Simulation summary

ZrHf₃O₂ (space group Imma, no. 74) was studied in HSE06 (remark: doubtful: the cell and its end members may not have kept one structure), where its Zr₂O–Hf₂O mixing energy (P42/mnm endmembers as reference) equals -0.383 meV per atom.